Simulation summary

DFT-r2SCAN predicts that monoclinic CsFeHfTe₄ (Cm, No. 8) has a magnetization M of 0.00 μB/atom. r2SCAN+rVV10 predicts that monoclinic Rb₂Pt₃Nb₂O₁₂ (C2/m, No. 12) has a magnetization M of 0.00 μB/atom. DFT-PBE predicts that YBe4AlO7 (F-43m) has a magnetization M of 0.00 μB/atom. DFT-r2SCAN gives NiSnSb2 (Immm) a magnetization M of 0.00 μB/atom. DFT-r2SCAN predicts that orthorhombic Li₂O₂ (Pnnm, No. 58) has a magnetization M of 0.00 μB/atom. DFT-r2SCAN predicts that KCu2F7 (Immm) has a magnetization M of 0.00 μB/atom. DFT-r2SCAN gives C16 Zr2Ni (I4/mcm) a magnetization M of 0.00 μB/atom. DFT-PBEsol gives trigonal LiPd₂H₂ (P3̄m1, No. 164) a magnetization M of 0.00 μB/atom. DFT-r2SCAN gives orthorhombic Mg₁₃Ni₂Pb₂ (Immm, No. 71) a magnetization M of 0.00 μB/atom. DFT-r2SCAN predicts that orthorhombic Ti₄B₅O (Cmcm, No. 63) has a magnetization M of 0.00 μB/atom. DFT-r2SCAN gives orthorhombic ordered SmMg₃.₂₅Cd₀.₇₅Ni (Immm, No. 71) (remark: 4f moments left out) a magnetization M of 0.00 μB/atom. r2SCAN+rVV10 gives Tl2Au2HfSe4 (P42/nnm) a magnetization M of 0.00 μB/atom. DFT-PBE gives Mg2SnTe4 (I-4) a magnetization M of 0.00 μB/atom. DFT-r2SCAN gives cubic TmNi₄In (F4̄3m, No. 216) (remark: 4f moments left out) a magnetization M of 0.00 μB/atom. DFT-HSE06 gives monoclinic Sc₂TcO₅ (C2/m, No. 12) a magnetization M of 0.00 μB/atom. DFT-PBE predicts that tetragonal CsTc₂P₂ (I4/mmm, No. 139) has a magnetization M of 0.00 μB/atom. DFT-r2SCAN predicts that tetragonal EuYClF₄ (P4/nmm, No. 129) (remark: the magnetic order is undecided) has a magnetization M of 1.00 μB/atom. r2SCAN+U gives CaCrF4 (Fddd) a magnetization M of 0.67 μB/atom. DFT-r2SCAN gives rhombohedral LaMg₂Ni₉ (R3̄m, No. 166) a magnetization M of 0.27 μB/atom. r2SCAN+D4 gives orthorhombic S₂I (Pban, No. 50) a magnetization M of 0.00 μB/atom. DFT-r2SCAN gives cubic GdRu₃C (Pm3̄m, No. 221) a magnetization M of 1.40 μB/atom. DFT-r2SCAN gives tetragonal TiCr₂ (I4/mmm, No. 139) a magnetization M of 0.00 μB/atom. DFT-r2SCAN predicts that rhombohedral TmScS₃ (R32, No. 155) (remark: 4f moments left out) has a magnetization M of 0.00 μB/atom. DFT-r2SCAN gives Sr2ZnOsO6 (I4/m) a magnetization M of 0.20 μB/atom.